DFT results

Compound  Space group  System  Theory  Result
C12H10BiI3N2  P-1  -  r2SCAN+rVV10  electron occupation of the 2p subshell per nitrogen atom 3.5; DOS-weighted average of E − E_VBM over occupied N 2p states -4.80 eV; electron occupation of the 1s subshell per hydrogen atom 0.7; DOS-weighted average of E − E_VBM over occupied H 1s states -6.11 eV; electron occupation of the 2p subshell per carbon atom 2.8; DOS-weighted average of E − E_VBM over occupied C 2p states -5.13 eV
Cs3Sm(PO4)2  P-3m1  -  r²SCAN  energy separation between the two highest valence bands 0.00 eV
Ga2ZrBr4Cl2  C2/m  -  r2SCAN+rVV10  electron occupation of the 3p subshell per chlorine atom 5.4; DOS-weighted average of E − E_VBM over occupied Cl 3p states -2.39 eV
CuAl  P212121  -  r²SCAN  intensity reflection coefficient at 450 nm 74 %; intensity reflection coefficient at 550 nm 75 %; intensity reflection coefficient at 633 nm 74 %; intensity reflection coefficient at 650 nm 74 %
K2CaHgBr6  R3  -  r2SCAN+rVV10  hole eff. mass (ab plane) 2.6 m_0; mh* along c 1.3 m_0
La2ZrIrP2O2  P-4m2  -  r²SCAN  bare intraband plasma frequency ħω_p 2.61 eV; minimum unscreened plasma energy over polarizations 0.37 eV; lowest volume plasmon energy Ep 1.45 eV; photon-energy span of the clear window above the plasmon 0.00 eV; solar absorptivity of the opaque material 67 %; T_vis of a 10 nm film 63 %
Zr2CSe  R3m  -  r²SCAN  interband ε2 at 3 eV 10; interband ε2 at 5 eV 9.7
SrCuAuGe2  I-4m2  -  r²SCAN  bare intraband plasma frequency ħω_p 5.68 eV; minimum unscreened plasma energy over polarizations 5.11 eV; lowest volume plasmon energy Ep 13.77 eV; solar absorptivity of the opaque material 45 %; T_vis of a 10 nm film 37 %; spectral width of the hyperbolic regime 0.00 eV
AgTeO4  P21/c  -  HSE06  calculated min. direct gap 1.65 eV; calculated band gap including spin-orbit coupling 1.55 eV
La2PdGa8  P4/mmm  -  r²SCAN  D(EF) 0.39 per eV per atom
FeCoIrGa  F-43m  -  r²SCAN  shear modulus 84.6 GPa; elastic modulus 225 GPa; Poisson ratio 0.33; density ρ 12.2 g/cm3; bulk modulus B 221 GPa; universal anisotropic index 1.6
Zr2FeNiSb2  R3m  Mössbauer hyperfine parameters of 121Sb  r²SCAN  mean isomer shift δ with respect to InSb 2.75 mm/s
Sc6TaO12  R-3  -  r²SCAN  saturation magnetisation μ_0M_s 0.053 T; degree of spin polarisation at the Fermi energy -90 %
Sr2RhAgC  P4/mmm  -  r²SCAN  average volume per atom 23.4 Å^3/atom
C2H10Li2N2O8S2  C2/c  -  r2SCAN+rVV10  elastic stiffness constant C44 22.4 GPa; elastic stiffness constant C55 20.3 GPa; elastic stiffness constant C66 17.4 GPa; elastic stiffness constant C15 1.9 GPa; elastic stiffness constant C25 -0.4 GPa; elastic stiffness constant C35 2.6 GPa
Fe2Ni3  Fdd2  -  r²SCAN  formation energy from the elements -0.02 eV/atom